Calculations on a freestanding (001)-oriented tetragonal ZrO$_2$ (P42/nmc) thin film with a thickness of 4 cation layers (top and bottom surfaces each with 2 H$_2$O added per 26 Å², Miller indices of the 3.6 × 3.6 × 5.2 Å cell) with r²SCAN+rVV10 (remark: not checked against measurements; it may have no barrier to the lower form; sensitive to the arrangement of H; only metastable; the k-mesh can miss a band edge) yield an ionisation energy (mean of both faces) of 5.29 eV and an electron affinity (mean of both faces) of 0.68 eV.
With r²SCAN + Landauer transport, we obtain for magnesium at a Σ7 (321)[$\bar{1}$11] symmetrical tilt grain boundary in face-centered cubic iridium (Ir-site substitution, solute areal density 3.62 nm⁻²) (remark: this method missed its lab check on pure metals' clean boundaries; the solute changed the boundary's structure; may not be converged) a specific resistance added to the clean boundary's of 0.143 fΩ m², a specific resistance of 0.898 fΩ m², a mean electron reflection probability of 64.3 % and a Landauer conductance per area of 0.7159 ×10¹⁵ S/m².
Calculations on the reaction in water in which HO$_2$⁻ retains its O–O bond while cleaving the Si–N bond of a Si(CH$_3$)$_2$(NH$_2$)-NHSiH$_3$ cluster used to model SiCN (3 additional explicit H₂O, etchant at 1 mol L⁻¹, alternative pathway (associative) rather than the lowest found) with ωB97M-V/C-PCM//B3LYP-D4 (remark: this method missed its lab check; ωB97M-V's Si-N barriers are far below those from measured etch rates) yield a Gibbs energy barrier at 25 °C (largest rise from the reactants or any minimum reached first) of 99.4 kJ/mol.
Calculations on an O atom (bonded to 3 In and 1 Zn; 3.49 Å from the defect) at interstitial H (charge -1; as a hydroxyl; nearest metals Ga at 2.5 Å, In at 2.7 Å, In at 3.0 Å, Ga at 3.1 Å and Zn at 3.1 Å) in amorphous phase of In-Ga-Zn-O with 1:2:1 cation stoichiometry with r²SCAN (remark: such values missed their lab check; a learned potential made the glass; it may ionize in a larger cell; metals trap two of the electrons, and in HSE06 such forms are almost never as stable as charge +1) yield a quadrupole coupling C_Q of ¹⁷O of 1.60 MHz and a field-gradient asymmetry η of 0.84.
With optB86b-vdW on r²SCAN geometries, we obtain for osmium in an interstitial position in MoN in No. 62 (remark: not checked against measurements; the perfect host can distort, which makes this less sure) a solution energy (against bulk Os) of 7.94 eV.
Calculations on a fluorine-on-oxygen substitution next to a fluorine-on-oxygen substitution in rutile TiO$_2$ in No. 136 (charge +1, spin 1/2, about C1 symmetry, nucleus: O with 3 Ti at 1.86 to 2.02 Å, 2.02 Å from the atom with the most spin) with r²SCAN on HSE06 geometries (remark: this charge is never the stable one; the sign means little, as η is near 1) yield a quadrupole coupling eQVzz/h of ¹⁷O of 1.12 MHz.
Calculations on an O atom (bonded to 4 In; 3.06 Å from the defect) at an O vacancy (charge 0; the missing O was bonded to 3 In and 1 Ga; nearest metals Ga at 1.7 Å, In at 1.9 Å, In at 2.4 Å, In at 2.9 Å and In at 3.5 Å) in amorphous phase of In-Ga-Zn-O with 10:1:1 cation stoichiometry with r²SCAN (remark: such values missed their lab check; a learned potential made the glass) yield a quadrupole coupling C_Q of ¹⁷O of 2.01 MHz and a field-gradient asymmetry η of 0.14.
With r²SCAN, we obtain for a Zn atom (bonded to 4 O; 2.78 Å from the defect) at an O vacancy holding one H (charge +1; as H on metal; the missing O was bonded to 3 Ga; nearest metals Ga at 1.8 Å, Ga at 1.8 Å, Ga at 2.0 Å, Zn at 2.9 Å and Ga at 3.0 Å) in amorphous Ga-Zn oxide (Ga:Zn = 5:1) (remark: such values missed their lab check; a learned potential made the glass; the sign means little, as η is near 1) a quadrupole coupling C_Q of ⁶⁷Zn of -11.9 MHz and a field-gradient asymmetry η of 0.96.
With HSE06 on r²SCAN geometries, we obtain for an O atom (bonded to 3 In and 1 Ga; 3.80 Å from the defect) at interstitial H (charge -1; as H on metal; nearest metals In at 1.8 Å, Ga at 1.9 Å, In at 2.5 Å, Zn at 2.6 Å and In at 3.2 Å) in amorphous In-Ga-Zn oxide (In:Ga:Zn = 2:3:1) (remark: such values missed their lab check; a learned potential made the glass; usually not the lowest form at this charge) a quadrupole coupling C_Q of ¹⁷O of 2.68 MHz.
Calculations on Ru(acac)3* -> Ru(CH$_3$C(O)CHC(CH$_2$)O)(acac)2* + H* on Ru(10$\bar{1}$5), NH precoverage 5.9 per nm² (1.69 nm² cell, acac: acetylacetonate) with RPBE//rev-vdW-DF2 (remark: the layer rearranges into a higher form than its reference, and a lower one may exist; the search may have missed a lower arrangement of the layer) yield an energy of the transition state relative to the gas-phase reactant of 3.11 eV and an energy of the transition state less that on the clean surface, both relative to the gas of 3.82 eV.
Calculations on the transition state of the gas-phase oxidative addition TaHCp2 + NH3 → TaH2(NH2)Cp2 (triplet channel) with ωB97X-D3(BJ) yield a magnitude of the imaginary frequency of 1058 cm-1, a H-H distance (additional bond between the two reactants) of 0.97 Å, a H-H Mayer bond order (additional bond between the two reactants) of 0.49, a total Hirshfeld charge on the first reactant's atoms of 0.06 e and a net spin population on the first reactant's atoms of 1.83.
With r²SCAN+rVV10, we obtain for the band of the antisymmetric C-H stretch of CH3 bonded to C (4 modes per cell) at the reacting site after the step O-SiMe3* + SiH2(NEt2)2 → O-SiH2(NEt2)* + SiMe3(NEt2) (earlier: SiMe3(NMe2) binds at O-H and loses NMe2 as HNMe2) on α-cristobalite SiO2(101) with 4.9 single silanols per nm² (1.6 nm² cell) (remark: such values missed their lab check in r2SCAN+rVV10; the product may have lower forms) a harmonic wavenumber of the band's lowest mode of 3091 cm-1 and a harmonic wavenumber of the band's highest mode of 3104 cm-1.
Calculations on Mg-Si co-doped h-BN-like Al$_{0.67}$Sc$_{0.33}$N (2.08% Mg, 2.08% Si of cation sites), constrained to be planar (unstressed, disorder represented by a single Al$_{30}$Sc$_{16}$SiMgN$_{48}$ quasirandom cell) with GGA-PBEsol (remark: not checked against measurements) yield an energy relative to the wurtzite phase of 40.5 meV per formula unit.
With r²SCAN+rVV10, we obtain for the polar Pca2₁ phase of HfO$_2$ with 12.5 cat.% Ce (uniform cation-plane-crossing switching path through Pbcm (oxygen crosses), (111) film, ε$_{biax}$ = -2%, one quasirandom Hf$_{28}$Ce$_4$O$_{64}$ cell) a mean travel of the anions relative to the cations of 0.710 Å and an effective charge of an anion over its travel of -2.05 e.
With r²SCAN+rVV10, we obtain for the anatase polymorph of TiO$_2$ with 1 La and 1 P incorporated substitutionally at Ti sites for every 16 formula units (most stable configuration found, fully relaxed cell) (remark: this method missed its lab check; the rutile cell is partly reconstructed; the rutile cell can't hold a distortion that may lower it; these methods wrongly put other TiO2 phases below rutile) an energy relative to the rutile phase of -6.2 meV per formula unit.
With LAK on r²SCAN geometries, we obtain for an O atom (bonded to 4 In; 2.45 Å from the defect) at interstitial H (charge -1; as H on metal; nearest metals In at 1.8 Å, In at 2.1 Å, In at 2.3 Å, In at 2.8 Å and In at 3.5 Å) in amorphous indium-gallium oxide (3:1 In:Ga) (remark: such values missed their lab check; a learned potential made the glass; usually not the lowest form at this charge; the sign means little, as η is near 1) a quadrupole coupling C_Q of ¹⁷O of 1.40 MHz.
With GGA-PBEsol, we obtain for a single W adatom on Zn-substituted Mo(110) (Zn in 1/4 of the top layer) (remark: not checked against measurements; the added element's arrangement is assumed) a hopping diffusion barrier in the easiest direction of 1.687 eV and a barrier for exchange with a surface atom of 1.091 eV.
With TASK, we obtain for a C vacancy with added 2 H near the interface of nitrided SiO2 on the polar faces of 4H-SiC (nitrided SiO$_2$/4H-SiC interface 1 (Si face, (0001)), 3.8 Å into the 4H-SiC) (remark: one site in one model; shallow levels aren't counted) a stable charge with the Fermi level at the VBM of 4H-SiC of 2 e and a stable charge with the Fermi level at the CBM of 4H-SiC of -2 e.
With r²SCAN+rVV10, we obtain for a parallel bilayer of H-WTe2 on SnS2 in AbC AbA stacking (stacking written from the bottom layer up, anion sites capitalized, lattice mismatch fully accommodated by strain) (remark: not checked against measurements; rough, as the gap is nearly or fully closed) a valence band maximum relative to the vacuum above (at K) of -4.943 eV, a share of the valence band maximum on layer 1 from the bottom of 0.00 %, a share of the valence band maximum on layer 2 from the bottom of 100 %, a conduction band minimum relative to the vacuum above (at M) of -4.898 eV, a share of the conduction band minimum on layer 1 from the bottom of 94 % and a share of the conduction band minimum on layer 2 from the bottom of 6 %.
Calculations on C on N's site with added H near the interface of Al2O3 on GaN(0001) (6.1 Å deep in GaN, interface 2, N-face (000$\bar{1}$) GaN/Al$_2$O$_3$) with r²SCAN (remark: one site in one model; not checked against measurements) yield a binding energy (positive if bound) relative to interstitial H 5.1 Å into the GaN (Fermi level at the VBM of GaN) of 0.68 eV, a binding energy (positive if bound) relative to interstitial H 5.1 Å into the GaN (Fermi level at mid-gap of GaN) of 1.10 eV and a binding energy (positive if bound) relative to interstitial H 5.1 Å into the GaN (Fermi level at the CBM of GaN) of 0.88 eV.
With DD-PBE0 on HSE06 geometries, we obtain for Ga on Al's site next to Zn on Al's site in wurtzite AlN in P63mc (charge 0, spin 1/2, about Cs symmetry, nucleus: N with 2 Al at 1.85 Å, 1 Ga at 1.95 Å and 1 Zn at 1.96 Å, 3.23 Å from the atom with the most spin) an isotropic ¹⁴N hyperfine coupling a of 3.57 MHz, an axial ¹⁴N hyperfine coupling b (A∥ = a + 2b) of 4.02 MHz, a quadrupole coupling eQVzz/h of ¹⁴N of 1.52 MHz and a net spin on the atom (in its Voronoi cell) of 0.075 electrons.
With ωB97M-V/SMD//B3LYP-D4, we obtain for the aqueous cleavage of the Ge-Ge bond of GeH2(GeH3)-GeH3 (a cluster model of germanium) by OH⁻ (6 further explicit waters, etchant at 1 mol/L, direct path with no adduct) (remark: this method missed its lab check) an electronic energy of the reactant complex relative to the separated reactants of -23.5 kJ/mol, an electronic energy of the intermediate relative to the separated reactants (with the bond broken and a new group on the center) of 20.0 kJ/mol, an electronic energy of the second transition state relative to the separated reactants (H transfer) of 63.8 kJ/mol and an electronic energy of the product complex relative to the separated reactants of -9.1 kJ/mol.
With RPBE//r²SCAN+rVV10, we obtain for the reaction SnH2* → Sn* + H2(g) (elimination from an adsorbed fragment; the group's H leaves with one of its own H atoms) bridging neighbouring atoms of two dimers in one row (Ge and Ge) on (001)-(2×1) surface of Ge, clean away from the reaction site (in-plane supercell area 2.56 nm²) (remark: not checked against measurements; a state with two lone dangling bonds may have a lower, spin-polarized form; the surface rearranged as it relaxed) an activation barrier of 0.80 eV and a reverse barrier (from the adsorbed products) of 0.90 eV.
Calculations on Nb on W's site in W2C in P-31m with RPBE on r²SCAN geometries (remark: not checked against measurements) yield a solution energy (against bulk Nb and bulk W) of -1.02 eV.